DFT results

- damiaoite (In$_2$Pt), ruthenium substitutional on platinum, substituted fraction x = 1/8: HSE (remark: doubtful) energy of substitution 2.00 eV
- CuLaCaSSe$_2$ (Cmcm), scandium substitutional on calcium, substituted fraction x = 1/6: vdW-DF2 (remark: doubtful: it includes the strain energy of another functional's geometry) energy of substitution 2.11 eV
- α-antimony tritelluride, mercury substitutional on antimony, substituted fraction x = 1/14: r²SCAN (remark: doubtful: it includes the strain energy of another functional's geometry) energy of substitution 0.30 eV
- Zn$_3$Co$_2$Hf$_3$ (P31m), iron substitutional on cobalt, substituted fraction x = 1/6: MACE-MPA-0 (machine-learned potential) energy of substitution 0.48 eV
- CaLaPdCu (F-43m), Lu substituting for La, 1 in 8: HSE (remark: doubtful) energy of substitution 0.05 eV
- Ta5Si3 (Fmmm), Sb substituting for Ta (4-fold site), 1 in 20: HSE (remark: doubtful: it includes the strain energy of another functional's geometry) energy of substitution 5.48 eV
- barium zirconium oxide (Imma), bismuth substitutional on zirconium, substituted fraction x = 1/8: OFR2 (remark: doubtful: it includes the strain energy of another functional's geometry) energy of substitution 8.27 eV
- HgCd$_5$S$_3$Se$_3$ (Cm), zinc substitutional on cadmium (site 1 of 5), substituted fraction x = 1/15: r²SCAN energy of substitution -0.23 eV
- tantalum disilicide (P3$_2$12), nickel substitutional on tantalum, substituted fraction x = 1/9: PET-OMat-S (machine-learned potential) energy of substitution 2.45 eV
- Pb7S4Se3 (Cm), Au substituting for Pb (site 7 of 7), 1 in 21: PET-OMAD-S (machine-learned potential) energy of substitution 1.67 eV
- zircon lutetium vanadate, niobium substitutional on lutetium, substituted fraction x = 1/6: vdW-DF (remark: doubtful: it includes the strain energy of another functional's geometry) energy of substitution 4.85 eV
- ZrTe (P-6m2), Hf substituting for Zr, 1 in 18: HSE energy of substitution 0.52 eV
- Mo$_5$Nb$_4$ (I4/mmm), hafnium substitutional on niobium, substituted fraction x = 1/12: WC (remark: doubtful: it includes the strain energy of another functional's geometry) energy of substitution 0.23 eV
- AlB2-type vanadium diboride, gadolinium substitutional on vanadium, substituted fraction x = 1/8: r²SCAN (remark: doubtful) energy of substitution 2.78 eV
- Be2SSe (I-42d), As substituting for S, 1 in 8: DFT-LDA (remark: doubtful: it includes the strain energy of another functional's geometry) energy of substitution 3.18 eV
- HfY$_2$MgO$_6$ (P2$_1$/c), phosphorus substitutional on oxygen (site 3 of 3), substituted fraction x = 1/24: GGA-PBEsol (remark: doubtful: two programs disagree under PBEsol) energy of substitution 7.81 eV